A defect pair of an In-for-Hf substitution and a Zr-for-Hf substitution (InHf–ZrHf) in baddeleyite-type hafnium oxide (charge +1, spin 1, about C1 symmetry, nucleus: O with 1 Zr at 2.15 Å, 1 In at 2.20 Å and 1 Hf at 2.28 Å, with the most spin) was studied in HSE06 hybrid DFT, where its ¹⁷O hyperfine coupling (Axx + Ayy + Azz)/3 equals -23.3 MHz, its anisotropic ¹⁷O hyperfine coupling constant b (A∥ = a + 2b) equals -61.2 MHz, its electric quadrupole interaction constant eQV_zz/h of O-17 equals -14.0 MHz, its quadrupole asymmetry parameter equals 0.17, its spin density integrated over the atom's Voronoi cell equals 0.843 electrons and its Ns↑ − Ns↓ in the atom's PAW sphere equals 0.012 electrons.